Relaxed structures from a DFT study of the etch step (*N)2SiF2 + HF(g) + HF(g) → (*N)SiF3 + *NH + HF(g) (HF breaking the Si-N back bond, with a second HF as the proton's relay; once the site has reacted with 1 HF) on β-Si3N4(10-10) with 4.5 NH2 and 4.5 NH per nm²

They can include metastable forms, forms that only their symmetry keeps from distorting, and reference structures, such as a clean host or a free molecule. Many lattices were held, and may come from another functional. Learned potentials proposed many of the starting structures, and made any amorphous part.

A slab (3 F, 30 H, 53 N and 36 Si atoms), relaxed in r2SCAN+rVV10 with the first 48 atoms held:
122
Lattice="11.5584 0 0 -1.5723 11.451 0 0 0 25" pbc="T T F"
H 10.96 0.42 6
H 8.77 2.33 6
H 6.58 4.23 6
H 4.39 6.14 6
H 2.2 8.05 6
H 0.01 9.96 6
H 4.84 0.96 7.16
H 2.65 2.87 7.16
H 0.46 4.78 7.16
H 9.83 6.69 7.16
H 7.64 8.6 7.16
H 5.45 10.5 7.16
Si 10.87 0.32 7.48
Si 8.68 2.23 7.48
Si 6.49 4.13 7.48
Si 4.31 6.04 7.48
Si 2.12 7.95 7.48
Si -0.07 9.86 7.48
N 5.23 0.48 7.96
N 9.25 0.66 7.98
N 3.04 2.39 7.96
N 7.06 2.57 7.98
N 0.86 4.29 7.96
N 4.87 4.48 7.98
N 10.23 6.2 7.96
N 2.68 6.39 7.98
N 8.04 8.11 7.96
N 0.49 8.3 7.98
N 5.85 10.02 7.96
N 9.86 10.21 7.98
N 0.35 1.51 8.18
N 9.72 3.42 8.18
N 7.54 5.33 8.18
N 5.35 7.24 8.18
N 3.16 9.15 8.18
N 0.97 11.05 8.18
Si 2 1.19 8.63
Si -0.19 3.1 8.63
Si 9.18 5 8.63
Si 6.99 6.91 8.63
Si 4.8 8.82 8.63
Si 2.61 10.73 8.63
Si 6.14 1.52 9
Si 3.95 3.42 9
Si 1.76 5.33 9
Si -0.43 7.24 9
Si 8.94 9.15 9
Si 6.75 11.06 9
N 7.253 0.607 9.942
N 5.079 2.521 9.938
N 2.871 4.404 9.944
N 0.688 6.323 9.944
N 10.05 8.233 9.941
N 7.86 10.138 9.936
N 2.113 1.241 10.377
N -0.067 3.191 10.36
N 9.298 5.084 10.368
N 7.104 6.995 10.365
N 4.924 8.904 10.356
N 2.702 10.798 10.377
Si 1.059 2.278 11.309
Si 10.43 4.182 11.323
Si 8.228 6.086 11.316
Si 6.033 7.986 11.329
Si 3.89 9.923 11.31
Si 3.284 0.396 11.364
Si 7.98 10.28 11.646
Si 7.398 0.766 11.661
Si 5.237 2.685 11.655
Si 3.017 4.551 11.665
Si 0.826 6.459 11.672
Si 10.182 8.347 11.663
N 9.035 0.414 12.104
N 6.873 2.352 12.145
N 4.66 4.247 12.122
N 2.468 6.134 12.118
H 0.909 8.752 12.094
N 9.641 9.949 12.097
N 0.226 7.998 12.17
N 4.22 1.487 12.28
N 1.971 3.342 12.303
N -0.222 5.257 12.311
N 9.139 7.157 12.315
N 6.97 9.063 12.294
N 4.793 11.019 12.259
N 0.113 1.261 12.353
N 9.553 3.172 12.439
N 7.352 5.07 12.411
N 5.164 6.953 12.42
N 3.137 8.884 12.446
N 0.806 11.034 12.644
Si -0.899 11.154 12.726
Si 10.061 1.582 12.863
Si 7.916 3.508 12.887
Si 5.717 5.387 12.876
Si 3.52 7.284 12.868
H 9.545 6.678 13.111
H 4.486 1.147 13.196
H 2.262 2.939 13.187
H 0.119 4.814 13.156
H 7.28 8.649 13.163
H 4.841 10.796 13.243
H 2.827 9.392 13.267
F 2.775 11.005 14.338
Si 1.122 11.019 14.382
N -0.833 10.998 14.513
N 9.995 1.335 14.585
N 7.869 3.302 14.605
N 5.603 5.117 14.579
N 3.289 7.058 14.567
H 9.638 0.412 14.812
H 2.319 6.99 14.85
H 4.683 5.368 14.935
H -1.193 10.136 14.908
H 0.299 0.344 14.983
H 9.311 1.978 14.99
H 6.929 3.408 14.979
H 8.457 3.972 15.094
H 6.288 5.63 15.125
F 2.67 0.966 15.184
H 3.748 7.721 15.181
F 1.106 9.61 15.177

A slab (4 F, 31 H, 53 N and 36 Si atoms), relaxed in r2SCAN+rVV10 with the first 48 atoms held:
124
Lattice="11.5584 0 0 -1.5723 11.451 0 0 0 25" pbc="T T F"
H 10.96 0.42 6
H 8.77 2.33 6
H 6.58 4.23 6
H 4.39 6.14 6
H 2.2 8.05 6
H 0.01 9.96 6
H 4.84 0.96 7.16
H 2.65 2.87 7.16
H 0.46 4.78 7.16
H 9.83 6.69 7.16
H 7.64 8.6 7.16
H 5.45 10.5 7.16
Si 10.87 0.32 7.48
Si 8.68 2.23 7.48
Si 6.49 4.13 7.48
Si 4.31 6.04 7.48
Si 2.12 7.95 7.48
Si -0.07 9.86 7.48
N 5.23 0.48 7.96
N 9.25 0.66 7.98
N 3.04 2.39 7.96
N 7.06 2.57 7.98
N 0.86 4.29 7.96
N 4.87 4.48 7.98
N 10.23 6.2 7.96
N 2.68 6.39 7.98
N 8.04 8.11 7.96
N 0.49 8.3 7.98
N 5.85 10.02 7.96
N 9.86 10.21 7.98
N 0.35 1.51 8.18
N 9.72 3.42 8.18
N 7.54 5.33 8.18
N 5.35 7.24 8.18
N 3.16 9.15 8.18
N 0.97 11.05 8.18
Si 2 1.19 8.63
Si -0.19 3.1 8.63
Si 9.18 5 8.63
Si 6.99 6.91 8.63
Si 4.8 8.82 8.63
Si 2.61 10.73 8.63
Si 6.14 1.52 9
Si 3.95 3.42 9
Si 1.76 5.33 9
Si -0.43 7.24 9
Si 8.94 9.15 9
Si 6.75 11.06 9
N 7.259 0.603 9.944
N 5.069 2.507 9.948
N 2.881 4.416 9.942
N 0.683 6.309 9.935
N 10.043 8.236 9.941
N 7.873 10.144 9.952
N 2.106 1.258 10.358
N -0.07 3.194 10.357
N 9.298 5.099 10.365
N 7.095 7.001 10.369
N 4.904 8.907 10.369
N 2.735 10.829 10.364
Si 3.291 0.429 11.306
Si 1.075 2.304 11.307
Si 10.433 4.194 11.323
Si 8.231 6.092 11.323
Si 6.043 8.005 11.335
Si 3.899 9.948 11.318
H 0.846 8.693 11.554
Si 7.412 0.783 11.662
Si 5.225 2.692 11.672
Si 3.027 4.576 11.665
Si 0.816 6.432 11.66
Si 10.173 8.356 11.662
Si 8.015 10.302 11.672
N 0.256 8.019 12.043
N 9.05 0.432 12.133
N 6.868 2.365 12.116
N 4.669 4.271 12.132
N 2.472 6.173 12.102
N 9.68 9.964 12.159
N 4.186 1.49 12.287
N 1.992 3.366 12.275
N -0.217 5.253 12.325
N 9.147 7.166 12.302
N 6.988 9.084 12.278
N 4.808 11.028 12.271
N 0.183 1.249 12.364
N 9.551 3.162 12.396
N 7.354 5.087 12.426
N 5.143 7.015 12.449
N 3.03 8.983 12.511
N 0.877 10.865 12.484
Si 10.11 1.591 12.848
Si -0.795 11.145 12.773
Si 7.923 3.503 12.881
Si 5.716 5.422 12.891
Si 3.485 7.335 12.884
H 2.1 3.063 13.242
H 0.054 4.832 13.212
H 9.34 6.831 13.235
H 3.918 1.532 13.265
H 6.976 8.92 13.275
H 4.652 10.997 13.27
Si 1.908 9.874 13.45
F 1.048 9.043 14.506
F 2.737 10.809 14.45
N 10.079 1.302 14.563
N 7.867 3.204 14.574
N 5.636 5.133 14.589
N 3.267 7.041 14.564
N -0.857 11.171 14.595
H 11.306 0.05 14.853
H 1.35 0.542 14.862
H 9.129 1.329 14.921
F 2.031 1.936 14.854
H 2.347 6.752 14.867
H 10.596 2.05 15.037
H 1.132 2.833 14.972
H 6.97 3.442 14.989
F 0.36 3.537 14.986
H 4.717 5.328 14.976
H 8.609 3.635 15.114
H 6.322 5.643 15.136
H -0.584 10.315 15.069
H 3.676 7.665 15.247

A slab (2 F, 29 H, 53 N and 36 Si atoms), relaxed in r2SCAN+rVV10 with the first 48 atoms held:
120
Lattice="11.5584 0 0 -1.5723 11.451 0 0 0 25" pbc="T T F"
H 10.96 0.42 6
H 8.77 2.33 6
H 6.58 4.23 6
H 4.39 6.14 6
H 2.2 8.05 6
H 0.01 9.96 6
H 4.84 0.96 7.16
H 2.65 2.87 7.16
H 0.46 4.78 7.16
H 9.83 6.69 7.16
H 7.64 8.6 7.16
H 5.45 10.5 7.16
Si 10.87 0.32 7.48
Si 8.68 2.23 7.48
Si 6.49 4.13 7.48
Si 4.31 6.04 7.48
Si 2.12 7.95 7.48
Si -0.07 9.86 7.48
N 5.23 0.48 7.96
N 9.25 0.66 7.98
N 3.04 2.39 7.96
N 7.06 2.57 7.98
N 0.86 4.29 7.96
N 4.87 4.48 7.98
N 10.23 6.2 7.96
N 2.68 6.39 7.98
N 8.04 8.11 7.96
N 0.49 8.3 7.98
N 5.85 10.02 7.96
N 9.86 10.21 7.98
N 0.35 1.51 8.18
N 9.72 3.42 8.18
N 7.54 5.33 8.18
N 5.35 7.24 8.18
N 3.16 9.15 8.18
N 0.97 11.05 8.18
Si 2 1.19 8.63
Si -0.19 3.1 8.63
Si 9.18 5 8.63
Si 6.99 6.91 8.63
Si 4.8 8.82 8.63
Si 2.61 10.73 8.63
Si 6.14 1.52 9
Si 3.95 3.42 9
Si 1.76 5.33 9
Si -0.43 7.24 9
Si 8.94 9.15 9
Si 6.75 11.06 9
N 7.254 0.606 9.94
N 5.069 2.514 9.944
N 2.88 4.418 9.942
N 0.689 6.314 9.928
N 10.039 8.228 9.937
N 7.864 10.142 9.944
N 2.12 1.257 10.37
N -0.062 3.18 10.368
N 9.306 5.093 10.368
N 7.103 6.996 10.368
N 4.914 8.901 10.367
N 2.733 10.812 10.368
Si 3.279 0.4 11.327
Si 1.068 2.271 11.33
Si 10.438 4.186 11.325
Si 8.244 6.096 11.323
Si 6.058 8.009 11.331
Si 3.906 9.942 11.316
H 0.842 8.721 11.535
Si 0.822 6.459 11.646
Si 7.421 0.783 11.656
Si 5.23 2.689 11.662
Si 3.028 4.584 11.66
Si 10.171 8.383 11.657
Si 8.027 10.311 11.661
N 0.26 8.039 12.024
N 9.058 0.447 12.109
N 6.871 2.365 12.116
N 4.668 4.268 12.127
N 2.474 6.179 12.103
N 9.679 9.986 12.112
N 4.188 1.49 12.284
N 1.978 3.377 12.295
N -0.211 5.271 12.312
N 9.15 7.179 12.3
N 6.983 9.099 12.284
N 4.806 11.035 12.269
N 0.212 1.238 12.429
N 9.571 3.161 12.423
N 7.367 5.082 12.424
N 5.161 7.003 12.436
N 3.058 8.977 12.515
N 0.886 10.853 12.524
Si 10.13 1.57 12.874
Si 7.934 3.498 12.877
Si 5.728 5.415 12.88
Si 3.511 7.332 12.876
Si -0.8 11.094 12.91
H 0.145 4.821 13.146
H 4.35 1.196 13.239
H 2.274 2.98 13.179
H 9.333 6.875 13.246
H 7.158 8.791 13.231
H 4.908 10.782 13.242
Si 1.915 9.84 13.466
F 1.204 8.901 14.523
F 2.725 10.817 14.461
N 10.031 1.253 14.567
N 7.846 3.203 14.577
N 5.64 5.131 14.584
N 3.349 7.014 14.569
N -0.887 10.776 14.586
H 2.392 6.977 14.898
H 9.127 1.505 14.955
H 6.933 3.434 14.96
H 4.732 5.403 14.956
H 9.765 10.933 15.009
H 10.761 1.675 15.128
H 8.552 3.684 15.123
H 6.353 5.616 15.118
H 3.868 7.625 15.19
H -0.153 11.105 15.197

A slab (4 F, 31 H, 53 N and 36 Si atoms), relaxed in r2SCAN+rVV10 with the first 48 atoms held:
124
Lattice="11.5584 0 0 -1.5723 11.451 0 0 0 25" pbc="T T F"
H 10.96 0.42 6
H 8.77 2.33 6
H 6.58 4.23 6
H 4.39 6.14 6
H 2.2 8.05 6
H 0.01 9.96 6
H 4.84 0.96 7.16
H 2.65 2.87 7.16
H 0.46 4.78 7.16
H 9.83 6.69 7.16
H 7.64 8.6 7.16
H 5.45 10.5 7.16
Si 10.87 0.32 7.48
Si 8.68 2.23 7.48
Si 6.49 4.13 7.48
Si 4.31 6.04 7.48
Si 2.12 7.95 7.48
Si -0.07 9.86 7.48
N 5.23 0.48 7.96
N 9.25 0.66 7.98
N 3.04 2.39 7.96
N 7.06 2.57 7.98
N 0.86 4.29 7.96
N 4.87 4.48 7.98
N 10.23 6.2 7.96
N 2.68 6.39 7.98
N 8.04 8.11 7.96
N 0.49 8.3 7.98
N 5.85 10.02 7.96
N 9.86 10.21 7.98
N 0.35 1.51 8.18
N 9.72 3.42 8.18
N 7.54 5.33 8.18
N 5.35 7.24 8.18
N 3.16 9.15 8.18
N 0.97 11.05 8.18
Si 2 1.19 8.63
Si -0.19 3.1 8.63
Si 9.18 5 8.63
Si 6.99 6.91 8.63
Si 4.8 8.82 8.63
Si 2.61 10.73 8.63
Si 6.14 1.52 9
Si 3.95 3.42 9
Si 1.76 5.33 9
Si -0.43 7.24 9
Si 8.94 9.15 9
Si 6.75 11.06 9
N 7.257 0.603 9.944
N 5.07 2.512 9.943
N 2.88 4.418 9.946
N 0.687 6.31 9.933
N 10.036 8.223 9.934
N 7.866 10.141 9.948
N 2.103 1.252 10.367
N -0.075 3.17 10.366
N 9.301 5.097 10.363
N 7.11 7.015 10.368
N 4.91 8.914 10.364
N 2.733 10.823 10.363
Si 3.264 0.395 11.324
Si 1.059 2.267 11.334
Si 10.428 4.176 11.323
Si 8.235 6.078 11.323
Si 5.998 7.959 11.291
Si 3.888 9.944 11.321
H 0.85 8.722 11.619
Si 8.067 10.362 11.643
Si 7.411 0.777 11.667
Si 5.223 2.682 11.668
Si 3.024 4.581 11.673
Si 0.821 6.449 11.656
Si 10.178 8.377 11.651
N 0.245 8.019 12.045
N 9.055 0.446 12.125
N 6.864 2.353 12.123
N 4.66 4.254 12.138
N 2.465 6.174 12.13
N 9.688 9.983 12.098
N 4.2 1.462 12.272
N 1.975 3.368 12.282
N -0.237 5.276 12.293
N 9.101 7.212 12.296
N 7.008 9.059 12.348
N 4.869 10.967 12.272
N 0.198 1.239 12.441
N 9.555 3.159 12.414
N 7.345 5.071 12.396
N 5.127 6.981 12.388
N 3.022 8.979 12.489
N 0.874 10.842 12.511
H 7.669 8.39 12.788
Si 10.122 1.586 12.899
Si 7.919 3.499 12.889
Si 5.713 5.411 12.894
Si 3.497 7.346 12.902
Si -0.799 11.114 12.938
H 2.097 3.1 13.25
H -0.076 4.976 13.244
H 6.408 9.35 13.178
H 4.199 1.303 13.272
H 9.141 7.001 13.288
H 4.86 10.785 13.274
Si 1.938 9.882 13.474
F 2.76 10.851 14.437
F 1.163 8.968 14.516
F 5.656 9.192 14.548
N 10.037 1.286 14.581
N 7.844 3.228 14.582
N 5.651 5.153 14.586
N 3.401 7.1 14.592
N -0.869 10.954 14.634
F 7.329 7.619 14.816
H 6.553 8.332 14.784
H 9.124 1.448 14.995
H 6.948 3.52 14.97
H 4.722 5.328 14.96
H 2.48 7.078 15.008
H 9.77 11.115 15.031
H 8.576 3.686 15.114
H 6.284 5.8 15.06
H 4.007 7.726 15.119
H -0.438 10.144 15.056
H 10.755 1.71 15.156

A slab (2 F, 29 H, 53 N and 36 Si atoms), relaxed in r2SCAN+rVV10 with the first 48 atoms held:
120
Lattice="11.5584 0 0 -1.5723 11.451 0 0 0 25" pbc="T T F"
H 10.96 0.42 6
H 8.77 2.33 6
H 6.58 4.23 6
H 4.39 6.14 6
H 2.2 8.05 6
H 0.01 9.96 6
H 4.84 0.96 7.16
H 2.65 2.87 7.16
H 0.46 4.78 7.16
H 9.83 6.69 7.16
H 7.64 8.6 7.16
H 5.45 10.5 7.16
Si 10.87 0.32 7.48
Si 8.68 2.23 7.48
Si 6.49 4.13 7.48
Si 4.31 6.04 7.48
Si 2.12 7.95 7.48
Si -0.07 9.86 7.48
N 5.23 0.48 7.96
N 9.25 0.66 7.98
N 3.04 2.39 7.96
N 7.06 2.57 7.98
N 0.86 4.29 7.96
N 4.87 4.48 7.98
N 10.23 6.2 7.96
N 2.68 6.39 7.98
N 8.04 8.11 7.96
N 0.49 8.3 7.98
N 5.85 10.02 7.96
N 9.86 10.21 7.98
N 0.35 1.51 8.18
N 9.72 3.42 8.18
N 7.54 5.33 8.18
N 5.35 7.24 8.18
N 3.16 9.15 8.18
N 0.97 11.05 8.18
Si 2 1.19 8.63
Si -0.19 3.1 8.63
Si 9.18 5 8.63
Si 6.99 6.91 8.63
Si 4.8 8.82 8.63
Si 2.61 10.73 8.63
Si 6.14 1.52 9
Si 3.95 3.42 9
Si 1.76 5.33 9
Si -0.43 7.24 9
Si 8.94 9.15 9
Si 6.75 11.06 9
N 7.255 0.605 9.941
N 5.068 2.513 9.944
N 2.879 4.417 9.943
N 0.688 6.314 9.929
N 10.04 8.228 9.934
N 7.865 10.143 9.945
N 2.115 1.255 10.369
N -0.064 3.177 10.37
N 9.304 5.092 10.367
N 7.103 6.999 10.369
N 4.912 8.9 10.367
N 2.735 10.815 10.365
Si 3.275 0.395 11.322
Si 1.065 2.268 11.333
Si 10.432 4.182 11.323
Si 8.24 6.095 11.323
Si 6.059 8.011 11.333
Si 3.906 9.941 11.314
Si 0.818 6.452 11.647
H 0.836 8.719 11.58
Si 7.421 0.78 11.658
Si 5.226 2.686 11.663
Si 3.026 4.58 11.661
Si 10.167 8.378 11.655
Si 8.037 10.311 11.663
N 0.249 8.024 12.042
N 9.058 0.444 12.119
N 6.866 2.36 12.116
N 4.665 4.265 12.13
N 2.47 6.175 12.106
N 9.693 9.985 12.105
N 4.181 1.486 12.28
N 1.973 3.376 12.298
N -0.218 5.265 12.317
N 9.15 7.172 12.305
N 6.994 9.096 12.279
N 4.809 11.029 12.269
N 0.205 1.24 12.437
N 9.562 3.161 12.419
N 7.36 5.079 12.42
N 5.157 7.006 12.438
N 3.052 8.977 12.514
N 0.884 10.84 12.509
Si 10.123 1.576 12.878
Si 7.926 3.496 12.875
Si 5.724 5.416 12.88
Si 3.505 7.333 12.875
Si -0.798 11.11 12.922
H 0.167 4.792 13.126
H 2.258 2.983 13.187
H 9.447 6.774 13.187
H 7.143 8.81 13.237
H 4.887 10.797 13.249
H 4.301 1.224 13.25
Si 1.93 9.868 13.463
F 1.162 8.959 14.521
F 2.765 10.815 14.454
N 10.039 1.287 14.576
N 7.832 3.2 14.574
N 5.635 5.139 14.584
N 3.327 7.028 14.568
N -0.848 10.978 14.63
H 2.369 6.943 14.884
H 9.126 1.508 14.965
H 6.913 3.419 14.952
H 4.73 5.417 14.957
H -0.452 10.148 15.048
H 9.799 11.18 15.026
H 10.751 1.757 15.125
H 8.528 3.69 15.126
H 6.353 5.62 15.117
H 3.814 7.655 15.198
